RbAlCrF6 in #74 was studied in r2SCAN+U, where its fully spin-polarised energy range at the top of the valence band equals 4.78 eV and its opposite-spin CBM relative to the overall CBM equals 1.04 eV.
RbKUBr6 in #163 was studied in r2SCAN+U, where its fully spin-polarised energy range at the top of the valence band equals 0.81 eV and its opposite-spin CBM relative to the overall CBM equals 0.99 eV.
Li4TiF7 in #44 was studied in r2SCAN+U, where its fully spin-polarised energy range at the top of the valence band equals 4.39 eV and its opposite-spin CBM relative to the overall CBM equals 0.68 eV.
Na3ScPu2Se6 in #12 was studied in r2SCAN+rVV10, where its fully spin-polarised energy range at the top of the valence band equals 1.33 eV and its opposite-spin CBM relative to the overall CBM equals 0.65 eV.
Na5EuTaAs4 in #9 was studied in r2SCAN+rVV10, where its fully spin-polarised energy range at the top of the valence band equals 1.03 eV and its opposite-spin CBM relative to the overall CBM equals 0.27 eV.
CaMg30FeO32 in #123 was studied in r2SCAN+U, where its fully spin-polarised energy range at the top of the valence band equals 0.64 eV and its opposite-spin CBM relative to the overall CBM equals 0.00 eV.
Rb2YNpSe4 in #10 was studied in r2SCAN+rVV10, where its fully spin-polarised energy range at the top of the valence band equals 1.64 eV and its opposite-spin CBM relative to the overall CBM equals 0.22 eV.
Rb2CuCl4·2H2O in #136 was studied in r2SCAN+U, where its fully spin-polarised energy range at the top of the valence band equals 0.35 eV and its opposite-spin CBM relative to the overall CBM equals 3.35 eV.